{"compound": "AgCd₂S₄Tl", "space_group": "#121", "method": "SOGGA", "volume [Å^3/atom]": 24.5}
{"compound": "Rh₄Sc₂SnZn", "space_group": "#166", "method": "r²SCAN+rVV10", "volume [Å^3/atom]": 15.4}